When an ordered monolayer of the phosphonic acid C18H39O3P (R-PO(OH)2 → RPO3* + H2, R = octadecyl) on clean Ni(111) (4.81 molecules/nm², 1 per cell) is calculated with rev-vdW-DF2, the number of gauche torsions along the tails, N<sub>g</sub> is 0 per cell, the mean molecule–substrate bond count is 4 per molecule and the avg. bond length, adsorbate O to substrate Ni is 1.98 Å.

We ran r²SCAN on Rh diffusion via vacancies in iridium monosilicide [Pnma] (Ir sublattice, paired with V_Ir, lattice parameters b < a < c) (remark: this method missed its lab check; an upper bound) and found that its activation energy for diffusion with a frozen-in vacancy concentration is 2.88 eV.

We ran HSE on a native Zr interstitial in monoclinic zirconium dioxide (M<sub>tot</sub> = 0 μ_B at q = 0, M<sub>tot</sub> = 1 μ_B at q = -1, metastable state at q = 0) (remark: the carrier changes its orbital on the way; one vibration describes it poorly; from an extrapolated curve; such barriers missed their lab check, and real ones can be far lower) and found that its E<sub>b</sub>,n (classical, CC diagram, q = 0 before capture) is 0.13 eV and its activation barrier for capture of an electron at charge 0, Marcus model is 0.06 eV.

We ran rev-vdW-DF2 on inward diffusion of Si at the Al-terminated γ-TiAl(110) surface (indices of the four-atom cell, 1.5 Si atoms/nm², from its most stable site up to 2.15 Å deep to that 2.15 to 5 Å deep) (remark: not checked against measurements; a whole plane shifted sideways, so it may depend on the slab's size; metastable, as a structure with a displaced host atom lies over 1 eV lower; the saddle leads to a state with a displaced host atom; not the effective barrier, as the route passes a lower minimum that would trap the atom) and found that its energy of the saddle point relative to the starting site, without zero-point energy is 1.06 eV.